Task: estimate the PBE result for Cu2Nb2O7 in C2.
Answer: effective mass of electrons 2.14 mₑ

Task: estimate the PBEsol result for BaPb3Al2Nb2O12 in #107 (remark: doubtful).
Answer: effective mass of electrons 0.41 mₑ

Q: What does r2SCAN give for Cu2InGaO4 in #12 (+1% [001] uniaxial strain)?
A: The effective mass of electrons is 0.48 mₑ.

Q: What does rev-vdW-DF2 give for a freestanding sheet of Sn2Ge2SeTe3 (biaxially strained in plane by +0.8%)?
A: The effective mass of electrons is 0.35 mₑ.

Q: What does r2SCAN give for Sn2GeSiO8 in #1?
A: The effective mass of electrons is 0.27 mₑ.

Q: What does r2SCAN+SOC give for WMo3O12 in #6 (+1.5% [100] uniaxial strain)?
A: The effective mass of electrons is 1.13 mₑ.

Task: estimate the PBEsol result for CdTiO3 in #74 (remark: doubtful).
Answer: effective mass of electrons 0.79 mₑ

Task: estimate the GFN1-xTB (tight binding) result for a freestanding sheet of WMoSe4 (biaxially strained in plane by -0.5%).
Answer: effective mass of electrons 0.61 mₑ

Task: estimate the mBJ result for HfZr2TiO8 in #121 (+3% [100] uniaxial strain).
Answer: effective mass of electrons 3.66 mₑ

Task: estimate the PBE result for CdZnGa4O8 in #216 (+1.2% [110] uniaxial strain).
Answer: effective mass of electrons 0.22 mₑ

Q: What does RPBE give for AlGaS3 in R3c?
A: The effective mass of electrons is 0.16 mₑ.

Q: What does r2SCAN+D3(BJ)-ATM+SOC give for KCuO in #139 (remark: doubtful)?
A: The effective mass of electrons is 0.55 mₑ.